Calculated properties

When KFeHgAs (space group P4/nmm) is calculated with r²SCAN, the max. atomic moment is 2.97 Bohr magnetons, the net magnetization is 0.00 T, the absolute DOS spin polarization at E_F is 0.0 % and the energy change from FM to the most stable non-FM ordering is -267 meV per magnetic atom.

When CdPdF₄ (space group P2₁/c) is calculated with r²SCAN, the max. atomic moment is 1.39 Bohr magnetons, the net magnetization is 0.00 T and the energy change from FM to the most stable non-FM ordering is -38 meV per magnetic atom.

When KFe2Se2 (space group C2/m) is calculated with r²SCAN, the max. atomic moment is 3.04 Bohr magnetons, the net magnetization is 0.00 T and the absolute DOS spin polarization at E_F is 0.0 %.

We ran r²SCAN on MnV₂O₇ (space group R3̄) and found that its max. atomic moment is 2.43 Bohr magnetons, its net magnetization is 0.00 T and its energy change from FM to the most stable non-FM ordering is -1 meV per magnetic atom.